DFT results

- Ca3Tl2I8 (#12): r²SCAN+rVV10 cell volume per atom 43.8 Å³ per atom
- NiCsO2 (#15): r²SCAN+U cell volume per atom 22.1 Å³ per atom